Calculations on the reaction BH3(g) + H* → BH2* + H2(g) (exchange with a surface group; the two bonds swap partners) at a surface Ge atom on hydrogen-terminated Ge(110) surface (cell cross-section 1.36 nm² parallel to the surface) with r2SCAN+rVV10 (remark: not checked against measurements) yield an overall reaction energy, from separated reactants to separated products of -0.11 eV. With HSE06 on r2SCAN geometries, we obtain for an O atom (bonded to 2 In, 1 Ga and 1 Zn; 2.61 Å from the defect) at an O vacancy holding two H (charge 0; as two H on metals; the missing O was bonded to 2 In, 1 Ga and 1 Zn; nearest metals Ga at 2.0 Å, In at 2.4 Å, Zn at 2.4 Å, In at 2.5 Å and In at 3.2 Å) in non-crystalline In–Ga–Zn oxide with [In]:[Ga]:[Zn] = 4:1:1 (remark: such values missed their lab check; a learned potential made the glass; the sign means little, as η is near 1) a NQCC C_Q for ¹⁷O of -2.99 MHz. Calculations on HI* on Cu(111) with rev-vdW-DF2 (remark: this method missed its lab check on binding energies) yield a harmonic-oscillator adsorption free energy at 10 Pa, 200 °C of 0.66 eV, a harmonic-oscillator adsorption free energy at 10 Pa, 300 °C of 0.86 eV and a harmonic-oscillator adsorption free energy at 10 Pa, 400 °C of 1.05 eV. With PBE0-D3(BJ), we obtain for gaseous Co(EtCp)2 (remark: a ground state's spin is unsure) a permanent dipole moment of 0.59 D, an ε_HOMO of -4.26 eV, a calculated HOMO–LUMO separation of 3.22 eV, a zero-point energy, E_ZPE of 736.6 kJ/mol and a S⦵ at 298 K of 504 J/(mol K). Calculations on Ru on Al's site in wurtzite AlN (space group P63mc) (net spin 1 μB at charge +2 and 0 μB at charge +1) with DD-r2SCAN yield a ΔQ in the one-dimensional configuration coordinate diagram (+2/+1) of 0.91 amu^½ Å and a maximum atomic displacement between charge states +2 and +1 of 0.07 Å. With DFT (LDA), we obtain for a one-monolayer-thick SnS nanosheet adopting the SnS structure type (nonpolar phase at the polar phase's lattice constants, under +4% biaxial strain) (remark: not checked against measurements) a total energy with respect to the polar structure of 32.92 meV per 4-atom cell. Calculations on the reaction O-H* + HfCl4 → O-HfCl3* + HCl at a full inhibitor layer of butanethiol (bound by BuSH + OH* → C4H9S* + H2O; 2.7 per nm²) on OH-terminated amorphous TiO2 (4.1 OH nm⁻²) (cell footprint 1.46 nm²) with HSE06-D3(BJ)//r2SCAN+rVV10 (remark: not checked against measurements; one patch of a glass that a learned potential made) yield an energy of the adsorbed products relative to the separated reactants of -1.28 eV and an energy of the separated products relative to the separated reactants of -0.74 eV. Calculations on the Al_i defect in ZrAl (space group Cmcm, no. 63) with r2SCAN + transition-state theory with r2SCAN vibrations (remark: this method missed its lab check on diffusion in compounds) yield a log10(D_defect,b / cm² s⁻¹) at 300 °C of -15.0. Calculations on the wet chemical oxidation of the Si-Si bond in silicon (cluster model Si(OH)3-SiH2OH) by aqueous HO2⁻ (with 3 extra water molecules treated explicitly, 1 mol L⁻¹ etchant, oxidation via a multistep mechanism) with PBE0-D3(BJ)/SMD//B3LYP-D4 (remark: this method missed its lab check; the change with temperature is unreliable; rough, as its top isn't a saddle) yield a log10 of the pseudo-first-order Eyring rate constant per bond in s⁻¹ at 80 °C and 1 mol/L etchant of 8.1. Calculations on interstitial O diffusion in gold (space group Fm-3m, no. 225) (at the top of the highest barrier on the 3D diffusion pathway, 6 Au neighboring O) with DFT (r2SCAN) yield a lower O vibrational frequency ħω normal to the jump path in a rigid host lattice of 44 meV and an energy ħω of the higher of the two O modes transverse to the diffusion path (frozen lattice) of 44 meV. Calculations on the etch step (*O)Si(CH3)3 + SF4(g) → (*O)SiF(CH3)2 + CH3(SF3)(g) (SF4 replacing CH3) on methyl-capped low-cristobalite SiO2(101) with 2.4 trimethylsiloxyl groups and 2.4 OH per nm² (simulation cell with a 1.63 nm² cross-section parallel to the surface) with transition-state theory on rev-vdW-DF2//r2SCAN+rVV10 (remark: r2SCAN+rVV10 missed its lab check on barriers; a lower path may exist) yield a common logarithm of the reaction frequency per free site in s⁻¹ at 25 °C, gas supplied at 1 Torr of -29.9, a common logarithm of the reaction frequency per free site in s⁻¹ at 250 °C, gas supplied at 1 Torr of -16.9, a common logarithm of the reaction frequency per free site in s⁻¹ at 600 °C, gas supplied at 1 Torr of -9.7, a log10 of the surface reaction rate constant in s⁻¹ at 25 °C, from the adsorbed state of -21.6 and a log10 of the surface reaction rate constant in s⁻¹ at 250 °C, from the adsorbed state of -7.3. With detailed balance with unit sticking on r2SCAN+rVV10//rev-vdW-DF2, we obtain for CH3NCH2* on Co(0001) (remark: the same calculation in rev-vdW-DF2 missed its lab check on binding energies) a log10 of the rate constant for desorption in s⁻¹ at 200 °C of 0.2, a log10 of the rate constant for desorption in s⁻¹ at 300 °C of 3.3 and a log10 of the rate constant for desorption in s⁻¹ at 400 °C of 5.4. Calculations on the ionizing collision of an electron with a free CF2CFCF2 molecule producing CF2CFCF + F⁺ + 2e (parent molecule: pentafluoroallyl radical) with r2SCAN-D4//ωB97X-D3(BJ) (remark: not checked against measurements) yield a thermodynamic energy threshold E_thr at 0 K of 22.16 eV. Calculations on yttrium-doped tetragonal HfO2 (space group P42/nmc) with Y on 6.25% of its cation sites and compensating vacancies on 1.56% of its O sites (in-plane cell vectors of the polar phase's (001) plane scaled by 0% biaxial strain, own orientation of lowest energy, one special quasi-random Hf30Y2O63 cell) with r2SCAN+rVV10 (remark: the tetragonal cell is distorted, and is tetragonal only on average) yield a volume per cation site of 33.52 Å³ and an average in-plane stress (positive = tensile, negative = compressive) of 0.4 GPa. Calculations on the O_i-O_i associate in beta-silicon nitride (charge -2, on the N site with 3 Si at 1.73 to 1.74 Å, atom: N with 1 N at 1.45 Å and 2 Si at 1.67 to 1.90 Å, part of the defect) with PBEsol ΔSCF on r2SCAN geometries (remark: such values missed their lab check) yield a N 1s BE shift referenced to the mean over N sites in the pristine host of -1.23 eV. With DLPNO-CCSD(T)/CBS//B3LYP-D4 plus ωB97M-V/SMD solvation, we obtain for the aqueous reaction H3PO4 + GeH2(OH)(GeH3) → H2O + P(O)(OH)2(OGeH2GeH3) (undissociated molecules at 1 mol/L in pure water, no explicit solvent) (remark: checked against only a few measurements) a ΔrG(25 °C) of -15.8 kJ/mol. Calculations on an O atom (bonded to 2 Ga and 2 Zn at 1.93 to 2.19 Å) in non-crystalline In–Ga–Zn oxide with [In]:[Ga]:[Zn] = 2:1:3 (quenched, defect-free, sample ID 2) with DFT (r2SCAN) (remark: such values missed their lab check; a learned potential made the glass) yield a NQCC C_Q for ¹⁷O of 3.50 MHz and a quadrupolar asymmetry parameter ηQ of 0.22. With ωB97M-V//ωB97X-D3(BJ), we obtain for the gas-phase dissociation TiCp(OH)3⁻ → Ti(OH)3 + Cp⁻ (remark: not checked against measurements) a dissociation energy at 0 K of 1.72 eV. Calculations on the gas-phase dissociative ionization e⁻ + styrene → C8H7⁺ (SMILES [CH]=Cc1ccccc1) (rearranged) + H + 2 e⁻ with B2GP-PLYP-D3(BJ)//ωB97X-D3(BJ) (remark: this method's mean absolute error is over its lab check's limit) yield a thermodynamic energy threshold E_thr at 0 K of 10.94 eV. Calculations on an In atom (neighbours O at 2.14, 2.14, 2.15, 2.20, 2.24 and 2.41 Å; nearest metal In at 3.34 Å) in glassy In2O3 (quenched, defect-free, sample ID 4) with HSE06 ΔSCF on r2SCAN geometries (remark: not checked against measurements; a learned potential made the glass) yield an In 3d core-level shift (CLS) from the mean In binding energy in the pristine film of -0.14 eV. Calculations on Si on Hf's site (3.1 Å into the amorphous HfO2 from the electrode's outer plane; nearest its centre are Si at 0.0 Å, O at 1.7 Å and O at 1.7 Å) in a stack of amorphous HfO2 capacitor with TiN(001) electrodes and 5.2 excess O atoms per nm² with PBEsol on r2SCAN geometries (remark: atoms' shifts narrowly missed their lab check; one small model of the interface; the stack has a lower, rebuilt form) yield an initial-state contribution to the defect-induced N 1s binding-energy shift of an atom 3.5 Å from the defect's center of -0.22 eV, an initial-state contribution to the defect-induced Hf 4f binding-energy shift of an atom 3.5 Å from the defect's center of 0.25 eV and an initial-state contribution to the defect-induced O 1s binding-energy shift of an atom 3.6 Å from the defect's center of 0.07 eV. With ωB97M-V//ωB97X-D3(BJ), we obtain for the gas-phase dissociation SnH2F2⁻ → SnH2F⁻ + F (remark: not checked against measurements) a dissociation energy at 0 K of 3.57 eV. Calculations on *Al(CH3)F2 → *Al(CH3)F + *F on Al3Ti(110) (Al-terminated) with harmonic transition-state theory on rev-vdW-DF2 (remark: this method missed its lab check on barriers) yield a log10 kf(200 °C) in s⁻¹ of 6.9, a log10 kf(300 °C) in s⁻¹ of 7.9, a log10 kf(400 °C) in s⁻¹ of 8.7, a log10 of the reverse reaction rate per site in s⁻¹ at unit coverages and 300 °C of 11.7 and a log10 of the reaction probability per incident gas molecule at 300 °C of 0.0. With HSE06 on r2SCAN geometries, we obtain for an In atom (bonded to 6 O; 3.20 Å from the defect) at interstitial H (charge -1; as a hydroxyl; nearest metals Ga at 2.4 Å, In at 2.7 Å, In at 2.8 Å, In at 2.8 Å and In at 3.2 Å) in amorphous oxide of In and Ga in the atomic ratio 2:1 (remark: such values missed their lab check, which had only other elements; a learned potential made the glass; it may ionize in a larger cell; metals trap two of the electrons, and in HSE06 such forms are almost never as stable as charge +1) a ¹¹⁵In quadrupolar coupling constant C_Q of -198 MHz. Calculations on an O atom (bonded to 1 In, 1 Ga and 2 Zn; 3.64 Å from the defect) at an O vacancy holding two H (charge +2; as one H on metal and a hydroxyl; the missing O was bonded to 1 In, 1 Ga and 2 Zn; nearest metals Ga at 1.8 Å, Zn at 2.1 Å, In at 2.3 Å, Zn at 2.5 Å and Zn at 3.3 Å) in a-InGaZnO4 cooled at a rate of 270 × 10¹² K/s with LAK on r2SCAN geometries (remark: such values missed their lab check; a learned potential made the glass) yield a NQCC C_Q for ¹⁷O of 3.61 MHz. With DFT (r2SCAN), we obtain for the Σ33 (441)[1-10] symmetric tilt grain boundary in CsCl-type NiAl (remark: not checked against measurements) a work of separation (W_sep) of 2.59 J/m2. With RPBE//rev-vdW-DF2, we obtain for the reaction HCOOH* → CHOH* + O* on Rh(111) precovered with 9.9 CO per nm² (1.01 nm² cell) (remark: the barrier may be too high, as the path starts above the reactants' lowest state; the clean surface's value is doubtful) a TS energy shift, covered minus clean surface, gas-referenced of 1.41 eV. With RPBE ΔSCF on r2SCAN+rVV10 geometries, we obtain for a surface Ru atom (bonded to 2 H and 9 Ru; level with the adsorbate-free surface's top heavy atom) beside the adsorbed product of the step SiH2Cl* → SiH2* + Cl* (earlier: SiH2Cl2 dissociates at its bond to Cl) on uncovered (0001) face of ruthenium (adsorbate coverage of 0.99 per nm²) (remark: its lab check passed, but had no case like this; two H had left the Si atom beforehand, which the equation doesn't show; the product may have lower forms) a Ru 3d5/2 core-level binding energy (CLBE, Fermi-level reference, aligned to one measured peak) of 279.76 eV and a ruthenium 3d5/2 core-electron binding energy shift (ΔCEBE) from the same level in the substrate of -0.23 eV. With HSE06 on r2SCAN geometries, we obtain for an O atom (neighbours Zn at 1.88 Å (which has 3 O), Zn at 1.94 Å (4 O), In at 2.03 Å (6 O); 3.02 Å from the defect) at an O vacancy (charge 0; the missing O was bonded to 1 In and 3 Zn; nearest metals Zn at 1.5 Å, Zn at 1.6 Å, In at 2.0 Å, Zn at 3.1 Å and Ga at 3.6 Å) in non-crystalline In–Ga–Zn oxide with [In]:[Ga]:[Zn] = 2:1:2 (remark: such values missed their lab check; a learned potential made the glass) a NQCC C_Q for ¹⁷O of 4.71 MHz and a quadrupolar asymmetry parameter ηQ of 0.74. Calculations on the gas-phase ion-pair formation e⁻ + WCp → W⁺ + Cp⁻ + e⁻ with CCSD(T)//ωB97X-D3(BJ) (remark: not checked against measurements; some of this molecule's thresholds have a large triples correction; a ground state's spin is unsure; a structure keeps a stray imaginary mode) yield a thermodynamic energy threshold E_thr at 0 K of 9.26 eV. Calculations on the gas-phase dissociation SiMe2Br → SiMeBr + CH3 with ωB97M-V//ωB97X-D3(BJ) (remark: not checked against measurements) yield a bond dissociation energy at 0 K of 2.28 eV. With LDA on r2SCAN+rVV10 geometries, we obtain for a free-standing (112) slab of tetragonal (P42/nmc) Hf0.5Zr0.5O2 with 8 cation layers (indices in the a, b, c = 3.6, 3.6, 5.2 Å setting, Hf/Zr alternating plane by plane, after adsorption of 4 H2O per side per 37 Å² cell) (remark: not checked against measurements) a relative energy of the parent bulk polymorph, referenced to bulk monoclinic P21/c of 84.7 meV per cation.